When a neutral Cs interstitial in Cs2TaOCl5 (I4mm) (36-atom cell) is calculated with r2SCAN, the largest host-atom relaxation distance is 1.669 Å.
When a neutral N interstitial in AuCu14Zn (Amm2) (48-atom cell) is calculated with r2SCAN, the largest host-atom relaxation distance is 0.129 Å.